Simulation summary

- Li3 O4 Sb1 (space group P2/c): PBEsol+D3(BJ) calculated smallest direct gap 3.483 eV
- Hf2 Pt1 Si2(1 0 0) surface (space group P4/mbm), t_film = 6.3 Å: HSE03+SOC calculated smallest direct gap 0.456 eV
- SrCaHgP2 (space group Cmc21), (010) surface, 8.3 Å film: r²SCAN calculated smallest direct gap 0.798 eV
- Pb1 S1 Sn1 Te1 (space group P21/m): r²SCAN calculated smallest direct gap 0.705 eV